a C dangling bond (backed by three Si, a C adatom over a second-layer C) with N in place of the C near the interface of SiO2 on the polar faces of 4H-SiC, 0.4 Å into the amorphous SiO2 from interface 1, the Si face, (0001), of 4H-SiC against SiO2
functional: TASK
remark: one site in one model; the same calculation in HSE06 missed its lab check
E$_t$ − E$_v$ (+2/+1), 4H-SiC: 0.19 eV